Calculated properties

La4Au2Zn3Ag3 (space group Fmm2) by r²SCAN+D3(BJ)-ATM -> enthalpy of formation -0.50 eV per atom
PtCu2In (space group I-4m2) by DFT-PBEsol -> enthalpy of formation -0.21 eV per atom
Pd2AuZn3 (space group P4/mmm), at 2.5 GPa by OFR2 -> atomic volume 14.1 Å³/atom
MgAl2S4 (space group R-3m) by rev-vdW-DF2 -> enthalpy of formation -1.33 eV per atom
Ti2Cr (space group Cmcm), -0.5% (001) biaxial strain by DFT-PBEsol -> mean density of states in a window of roughly ±0.2 eV centred on EF 1.366 states/eV per atom, energy relative to the unstrained structure 0.249 meV atom⁻¹, direction-averaged in-plane stress σip (positive for tension) -0.944 GPa
MgGa2 (space group R-3m) by DFT (LDA) -> mean density of states in a window of roughly ±0.2 eV centred on EF 0.456 states/eV per atom, average Fermi velocity 9.442 10⁵ m/s
Sr2PdO4 (space group Cmmm) by r²SCAN+D3(BJ) -> lowest zone-center optical phonon frequency (negative if imaginary) 95.14 cm^-1
Sc3Ni2Hg (space group P4/mmm) by DFT (LDA) -> mean density of states in a window of roughly ±0.2 eV centred on EF 0.698 states/eV per atom
SbNO (space group Cc), +0.5% (001) biaxial strain by rev-vdW-DF2 -> atomic volume 19.7 Å³/atom
CrRh3 (space group Pm-3m) by SevenNet-l3i5 (machine-learned potential) -> enthalpy of formation -0.15 eV per atom
Li8SF6 (space group R-3) by PET-MAD-S 1.6 (machine-learned potential) -> c44 19.86 GPa, isotropic Poisson ratio (VRH) 0.297, longitudinal acoustic velocity (polycrystalline average) 6.097 km/s, isotropic aggregate VS 3.274 km/s, Debye temperature ΘD from the average sound velocity 497.4 K
ordered AlSi0.25Ge0.75P (space group Cm), +2% biaxial (001) strain at constant perpendicular cell length by DFT-PBEsol -> energy relative to the unstrained structure 10.06 meV atom⁻¹, direction-averaged in-plane stress σip (positive for tension) 3.662 GPa